DFT (PBEsol) gives YScAlN3 (P3m1) (-1.6% uniaxial strain along [1-100]) a computed bandgap of 0.23 eV.
PBEsol+D3 predicts that CaO2 (Cmcm) has a computed bandgap of 2.23 eV.